DFT results

formula  space group  system  functional  remark  result
Hf(CH₃)₂* → Hf(CH₂)(CH₃)* + H* on Hf/N-terminated HfN(100)  -  -  rev-vdW-DF2  this method missed its lab check; the program warned about an electronic state; the barrier may be too low, as DFT didn't follow the whole path  energy barrier for the surface reaction from the adsorbed initial state 0.72 eV
GeH4 adsorbed on bare AlN(10-10)  -  coverage 1.08 per nm², reacted: split into GeH3 (on N) and H (on Al), 1 Ge-H bond opened  HSE06-D3//r²SCAN+rVV10  not checked against measurements; other products may be lower  reactive adsorption energy E_ads vs. gas-phase adsorbate (more negative = stronger binding) -2.24 eV
TiO₂ in the rutile structure with Lu on 2 of the Ti sites and 1 O site left vacant in 8 formula units  -  minimum-energy arrangement among those tried, cell and ions relaxed to zero stress, Imm2  r²SCAN+rVV10  not checked against measurements; 4f levels left out  normalized projection of the VBM onto O atoms 0.99; Ti-projected weight of the conduction band edge 0.89; O-projected weight of the conduction band edge 0.09
supported Sn_6 cluster on a graphene sheet  -  prior to any reaction with the substrate  rev-vdW-DF2  the same calculation in r2SCAN+rVV10 missed its lab check  energy of the heaped or upright form less the flat-lying form -1.24 eV
Zn(C₂H₅)₂ + HCl → Zn(C₂H₅)Cl + C₂H₆ protolysis transition state in the gas phase  -  singlet PES  ωB97X-D3(BJ)  -  Zn-C distance (breaking bond) 2.07 Å; MBO(Zn–C) for the breaking bond 0.69; H-Cl distance (breaking bond) 1.49 Å; MBO(H–Cl) for the breaking bond 0.56; length of the forming Zn–Cl bond 2.60 Å; Mayer bond index for the forming Zn-Cl bond 0.33
reaction Ni(dmap)2* → Ni(dmap)* + dmap* on Ni(111)  -  dmap: 1-dimethylamino-2-propoxide  RPBE//rev-vdW-DF2  this method puts whole depositions too far uphill  surface reaction energy ΔE, each adsorbate in its own cell -0.57 eV
bare Cu(111)  -  reaction Si2Cl6 → Si2Cl5* + Cl*, 0.88 nm² cell  RPBE//r²SCAN+rVV10  not checked against measurements  energy of the adsorbed products relative to the separated reactants, with surface annealing 0.52 eV
phosphorus-doped Si₃Ge (space group P-4m2) at a dopant concentration of 1.5×10²¹ cm⁻³ (4.17% of the silicon sites)  -  ordered alloy, periodic array of neutral dopants, site beside 4 Si, at the undoped r2SCAN lattice, site symmetry -42m, no spin-orbit coupling  TASK on r²SCAN geometries  the same calculation in HSE06 missed its lab check; another form is close in energy, and other methods may prefer it  calculated electron-induced band gap change in the pristine host (jellium model, equal carrier density) -0.044 eV
amorphous InGaZnO4 (cooled at 270 K/ps)  -  H atom (neighbours Zn at 1.63 Å (which has 3 O), Zn at 1.70 Å (4 O); nearest O at 2.74 and 2.79 Å) at an O vacancy holding two H (charge +2; as one H on metal and a hydroxyl; the missing O was bonded to 2 In and 2 Zn; nearest metals Zn at 1.7 Å, Zn at 1.9 Å, In at 2.9 Å, In at 3.4 Å and Ga at 3.5 Å)  LAK on r²SCAN geometries  such values missed their lab check, which had only other elements; a learned potential made the glass; includes a lasting rearrangement of the glass  C_Q (e²qQ/h) of ²H 0.065 MHz; electric field gradient asymmetry parameter 0.45
bixbyite indium(III) oxide  Ia3̄  C at the O position (CO), +4 charge state, C relaxes to an interstitial-like position next to the vacated site  r²SCAN  -  d(C–In) for the 5th closest In atom among the neighbours of C and of its initial site 4.60 Å
the fourth intermediate in the aqueous cleavage of the Si-N bond of SiF3-N(SiH3)2 (a cluster model of silicon nitride) by water (helped by H2SO4)  -  3 further explicit waters, etchant at 1 mol/L, its parts already together, associative path; at this point: adduct  B3LYP-D4/C-PCM  -  Si–N distance to the leaving group 1.982 Å; Si–O distance to the incoming group 1.647 Å; bond angle between the newly attached and departing groups 88 °
B-tantala  -  B at the Ta position (BTa), μ_i = μ_i(pure element) for every species  rev-vdW-DF2 with HSE06 band edges  not checked against measurements  defect formation enthalpy with the Fermi energy at midgap 4.94 eV; defect charge state q (E_F at midgap) -2 e